{"formula": "orthorhombic Ga₄InPd₃La₂", "sg": "C222, orthorhombic", "case": "Al substitutional on Ga (Al_Ga) (site 1 of 3), 1-in-12 replacement", "xc": "DFT-HSE06", "remark": "doubtful: it includes the strain energy of another functional's geometry", "ΔE_sub [eV]": -0.14}